Q: What does hybrid DFT (HSE06) give for copper vanadium oxide (CuV₂O₆) [P1̄] (uniaxial strain ∥ [001]: +1%)?
A: The magnetic moment is 0.11 μB/atom.